Simulation summary

HSE06 run on AgBa2SbO6(100) slab (I4/m), 8.4 Å thick layer finished: calculated energy band gap = 1.46 eV